Computed values

At the SevenNet-l3i5 (machine-learned potential) level, In3PAs2 (Imm2, orthorhombic) shows a K0 of 50 GPa. At the PBE level, Ga3PAs2 (P3m1, trigonal) shows a K0 of 66 GPa.